DFT results

Ta<sub>4</sub>ReC<sub>4</sub> (I4/m), spin-orbit: if heavy by Eliashberg theory (on r2SCAN's linear response, with PBEsol's spin-orbit correction) => T<sub>c</sub> (isotropic Migdal–Eliashberg) 5.6 K, anisotropic Eliashberg T<sub>c</sub> (r2SCAN, with any spin-orbit correction) 5.6 K, electron-phonon mass enhancement parameter λ 0.79, r2SCAN logarithmically averaged phonon energy ħω_log, with the spin-orbit coupling correction if any 15.4 meV, electronic heat capacity coefficient calculated with r2SCAN, after any correction for spin-orbit interaction 10.75 mJ/(mol K²), clean-limit London penetration depth (r2SCAN, with any spin-orbit correction) 63 nm
Sc<sub>5</sub>S<sub>4</sub>Cl<sub>2</sub> (P-3m1) by isotropic Eliashberg theory in PBEsol => T<sub>c</sub> (isotropic Migdal–Eliashberg) 4.9 K
RbNb<sub>6</sub>S<sub>8</sub> (P-6) by isotropic Eliashberg theory in r2SCAN => T<sub>c</sub> (isotropic Migdal–Eliashberg) 0.7 K
Mo4TcSi3 (I4/mcm), spin-orbit: if heavy by isotropic Eliashberg theory in r2SCAN => T<sub>c</sub> (isotropic Migdal–Eliashberg) 6.1 K
MgW<sub>2</sub>C<sub>3</sub> (P6<sub>3</sub>/mmc) by isotropic Eliashberg theory in r2SCAN => T<sub>c</sub> (isotropic Migdal–Eliashberg) 14.6 K
LiPd<sub>3</sub>H<sub>4</sub> (Pbam) by isotropic Eliashberg theory in PBEsol => T<sub>c</sub> (isotropic Migdal–Eliashberg) 11.3 K
Ti<sub>3</sub>Ru<sub>2</sub>RhSiP<sub>2</sub> (Amm2), spin-orbit: if heavy by isotropic Eliashberg theory in r2SCAN => T<sub>c</sub> (isotropic Migdal–Eliashberg) 4.2 K
Zr4N3 (P4/mmm) by isotropic Eliashberg theory in r2SCAN => T<sub>c</sub> (isotropic Migdal–Eliashberg) 15.4 K